Simulation summary

cubic boron monoarsenide (space group F-43m) by DFT (PBEsol) -> E_form 0.0 eV/atom